Calculated properties

R-Nb2O5, oxygen self-interstitial / r2SCAN, against HSE06's band edges / donor level below the CBM: 2.63 eV / acceptor ionization energy: 1.84 eV / deepest defect transition level, from the nearer of the VBM and CBM: 1.84 eV